DFT results

- bare TiN(100) versus amorphous Si3N4 with 4.3 NH2 and 4.3 NH per nm², initial uptake of RuO4 after the inhibitor butanethiol (100 Pa; a layer with a one-molecule gap in each cell wherever it stays), precursor at 10 Pa: transition-state theory on r2SCAN+rVV10 (no better than guessing on published processes) (remark: this method missed its lab check on sticking probabilities; first steps on ideal surfaces, not a film's selectivity; one patch of a glass that a learned potential made; the limits are for a further step that takes 1 s or no time; the slab has a lower form; this approach missed its lab check on selectivity; uptake on TiN(100) is rough) lower bound on log₁₀(r_TiN(100)/r_Si3N4) at 150 °C 7.2, lower bound on log₁₀(r_TiN(100)/r_Si3N4) at 250 °C 6.2, lower bound on log₁₀(r_TiN(100)/r_Si3N4) at 350 °C 5.3, upper bound on log10(r_TiN(100)/r_Si3N4) at 150 °C 10.2, upper bound on log10(r_TiN(100)/r_Si3N4) at 250 °C 8.5, upper bound on log10(r_TiN(100)/r_Si3N4) at 350 °C 7.3